Cobalt at a substitutional site in carbon (C) (Fd-3m) (charge -2, spin 3/2, about Td symmetry, nucleus: C with 4 C at 1.52 to 1.55 Å, 3.92 Å from the atom with the most spin, mean of 12 alike) was studied in HSE06, where its isotropic HFCC for ¹³C equals 7.55 MHz, its b(¹³C) (where A∥ = a + 2b) equals 0.74 MHz, its Voronoi spin population of the atom equals 0.015 electrons, its spin-up minus spin-down s occupation in the atom's PAW sphere equals 0.003 electrons and its p-projected spin magnetization within the atom's PAW sphere equals 0.009 electrons.
Within DD-PBE0 on HSE06 geometries, the complex formed by boron at the carbon position and boron at the carbon position in β-silicon carbide (3C polytype, charge +1, spin 1/2, about Cs symmetry, nucleus: C with 4 Si at 1.85 to 1.89 Å, 3.01 Å from the atom with the most spin) (remark: probably depends on the cell's size) is found to have an isotropic HFCC for ¹³C of 4.41 MHz, a b(¹³C) (where A∥ = a + 2b) of 3.67 MHz and a Voronoi spin population of the atom of 0.035 electrons.